DFT-r2SCAN predicts that Pt6BBi2 in C2/m has a Fermi-level density of states g(E_F) in the presence of SOC of 0.49 per eV per atom.
r2SCAN+rVV10 predicts that zinc monoantimonide (ZnSb) in P-1 has a Fermi-level density of states g(E_F) in the presence of SOC of 0.07 per eV per atom.
DFT-r2SCAN gives YIrAsO in P4/nmm a Fermi-level density of states g(E_F) in the presence of SOC of 0.26 per eV per atom.
DFT-r2SCAN predicts that HfRh2Pd in P4/mmm has a Fermi-level density of states g(E_F) in the presence of SOC of 0.83 per eV per atom.
r2SCAN+rVV10 predicts that PbYb2S4 in Pnma has a Fermi-level density of states g(E_F) in the presence of SOC of 1.34 per eV per atom.
DFT-r2SCAN gives Sc4Ru3Au in P4/mmm a Fermi-level density of states g(E_F) in the presence of SOC of 0.42 per eV per atom.
DFT-r2SCAN predicts that UCuGa in P63/mmc has a Fermi-level density of states g(E_F) in the presence of SOC of 0.85 per eV per atom.
r2SCAN+rVV10 gives LaAu2Bi in P63/mmc a Fermi-level density of states g(E_F) in the presence of SOC of 0.25 per eV per atom.
DFT-r2SCAN predicts that Rh2NiSb in I4/mmm has a Fermi-level density of states g(E_F) in the presence of SOC of 0.70 per eV per atom.
DFT-r2SCAN predicts that CeY2PuSe4 in P2/m has a Fermi-level density of states g(E_F) in the presence of SOC of 0.65 per eV per atom.
DFT-r2SCAN predicts that TiNbPt6 in P4/mmm has a Fermi-level density of states g(E_F) in the presence of SOC of 0.76 per eV per atom and a cohesive energy E_c including the spin-orbit interaction of 5.96 eV/atom.
DFT-r2SCAN predicts that Y2FeIrAl4 in Amm2 has a Fermi-level density of states g(E_F) in the presence of SOC of 0.60 per eV per atom and a cohesive energy E_c including the spin-orbit interaction of 4.81 eV/atom.
DFT-r2SCAN predicts that Rh4Ir4Pt in I4/mmm has a Fermi-level density of states g(E_F) in the presence of SOC of 1.16 per eV per atom and a cohesive energy E_c including the spin-orbit interaction of 5.76 eV/atom.
DFT-r2SCAN predicts that MgPd7Sb2As2 in I4/mmm has a Fermi-level density of states g(E_F) in the presence of SOC of 0.44 per eV per atom.
DFT-r2SCAN gives La2Ir7 in P63/mmc a Fermi-level density of states g(E_F) in the presence of SOC of 0.93 per eV per atom and a cohesive energy E_c including the spin-orbit interaction of 6.34 eV/atom.
DFT-r2SCAN gives Y2IrAg in P4/mmm a Fermi-level density of states g(E_F) in the presence of SOC of 0.61 per eV per atom.